* hafnium disilicide (C2/c), Nb atom occupying a Hf lattice site, 1 in 10: PBEsol energy of substitution 0.6 eV
* thallium pentaphosphide (Pmc21), Si atom occupying a P lattice site (site 4 of 8), 1 in 20: TPSS (remark: doubtful: it includes the strain energy of another functional's geometry) energy of substitution 1.1 eV
* In2GaAsSb2 (I-4m2), Pb atom occupying an In lattice site, 1 in 10: PBEsol (remark: doubtful) energy of substitution 0.8 eV
* cubic strontium titanium oxide (Pm-3m), Si atom occupying a Ti lattice site, 1 in 8: optB88-vdW energy of substitution 2.3 eV
* Fr2AgAsBr6 (Fm-3m), Cs atom occupying a Fr lattice site, 1 in 8: PBEsol energy of substitution -0.2 eV
* CsH2I (Pmmn), S atom occupying an I lattice site, 1 in 8: WC (remark: doubtful: it includes the strain energy of another functional's geometry) energy of substitution 2.8 eV
* B20 cobalt monosilicide, Nb atom occupying a Si lattice site, 1 in 16: r2SCAN+rVV10 energy of substitution 1.7 eV
* CdZnSi2As4 (I-4), Tl atom occupying a Cd lattice site, 1 in 5: r2SCAN+rVV10 (remark: doubtful: it includes the strain energy of another functional's geometry) energy of substitution 1.7 eV
* hafnium germanate (P4/nbm), Y atom occupying a Hf lattice site, 1 in 8: PET-OMat-S (machine-learned potential) energy of substitution 1.4 eV
* Mn8N (Fm-3m), P atom occupying a N lattice site, 1 in 4: r2SCAN (remark: doubtful: the cells may be in different spin or electronic states, so their differences needn't come from the stated change) energy of substitution 1.5 eV
* Ba2AuGa3Al4 (P-4m2), Sr atom occupying a Ba lattice site, 1 in 8: r2SCAN+rVV10+SOC (remark: doubtful: it includes the strain energy of another functional's geometry) energy of substitution 0.0 eV
* Ti5CuSb2 (C2/c), Zn atom occupying a Cu lattice site, 1 in 4: HSE06 energy of substitution -0.5 eV